DFT results

Co3Ni(11-20) [#166], 3.7 Å film; HSE03; density of states within about 0.2 eV of the Fermi level 0.185 states/eV per atom; spin polarisation near the Fermi level 15.30 %; largest spin moment on one atom 2.209 μB
Ti3GaN(1 0 0) [#127], 11.3 Å film; HSE; density of states within about 0.2 eV of the Fermi level 0.424 states/eV per atom
LaYAgZn [#99]; EV93; density of states within about 0.2 eV of the Fermi level 1.001 states/eV per atom; mean Fermi velocity 2.596 10⁵ m/s
ZrNiGe(1 0 0) [#62], 13.0 Å film; GGA-PBEsol; density of states within about 0.2 eV of the Fermi level 0.522 states/eV per atom
PdGaAl [I4mm], (100) surface, 10.0 Å film; r²SCAN; density of states within about 0.2 eV of the Fermi level 0.233 states/eV per atom
V5Cr4Zn(1 0 1) [#123], 11.4 Å film; HSE; density of states within about 0.2 eV of the Fermi level 0.611 states/eV per atom
NbCo2B2 [Cmc21]; r²SCAN; density of states within about 0.2 eV of the Fermi level 0.694 states/eV per atom
Ta4Ga2C, thin (100)-oriented layer, about 7 Å thick (on the ordered crystal's own axes), with Ti for the outermost Ta; GGA-PBEsol; density of states within about 0.2 eV of the Fermi level 0.728 states/eV per atom
W2MoCo3(1 1 0) [#25], 8.5 Å film; DFT-LDA; density of states within about 0.2 eV of the Fermi level 1.300 states/eV per atom
Ti2W(1 1 0) [#139], 6.8 Å film; GGA-PBEsol; density of states within about 0.2 eV of the Fermi level 1.706 states/eV per atom
Ta4Pt5Zn(1 0 1) [#123], 5.6 Å film; HSE (remark: doubtful); density of states within about 0.2 eV of the Fermi level 0.498 states/eV per atom
Ti4SiBi2, thin (101)-oriented layer, about 9 Å thick (on the ordered crystal's own axes), with Zr for the outermost Ti; r²SCAN; density of states within about 0.2 eV of the Fermi level 1.024 states/eV per atom
Zr2Co2Sn(1 0 1) [#127], 11.9 Å film; r²SCAN+rVV10; density of states within about 0.2 eV of the Fermi level 0.796 states/eV per atom
Pt7Ag5(1 0 0) [#10], 11.9 Å film; HSE12s; density of states within about 0.2 eV of the Fermi level 0.435 states/eV per atom
ScZrN2(10-10) [#166], 9.2 Å film; HISS; density of states within about 0.2 eV of the Fermi level 0.192 states/eV per atom
Ba6Mg5Ag(0 1 0) [#65], 9.0 Å film; r²SCAN (remark: doubtful); density of states within about 0.2 eV of the Fermi level 1.144 states/eV per atom
Hf2Ni2Sn(1 0 1) [#136], 9.7 Å film; r²SCAN; density of states within about 0.2 eV of the Fermi level 0.581 states/eV per atom
Hf2Ta3, (001) film, about 9 Å thick ({433} on the underlying cubic axes); vdW-DF2; density of states within about 0.2 eV of the Fermi level 1.165 states/eV per atom
Ba2IrO3(0 0 1) [#71], 13.3 Å film; GGA-PBEsol; density of states within about 0.2 eV of the Fermi level 0.270 states/eV per atom
Ga2AsSb(1 0 0) [#4], 11.4 Å film; r²SCAN+D3(BJ); density of states within about 0.2 eV of the Fermi level 0.210 states/eV per atom
Nb2Mo3(1 1 0) [#123], 6.7 Å film; GGA-PBEsol; density of states within about 0.2 eV of the Fermi level 1.188 states/eV per atom
Au2Cu3 [I4/mmm]; r²SCAN; density of states within about 0.2 eV of the Fermi level 0.288 states/eV per atom
Sr3Au4Cu2 [#12]; r²SCAN; density of states within about 0.2 eV of the Fermi level 0.363 states/eV per atom
YPt4Ge, thin (001)-oriented layer, about 14 Å thick (on the ordered crystal's own axes), with Lu for the outermost Y; HISS; density of states within about 0.2 eV of the Fermi level 0.276 states/eV per atom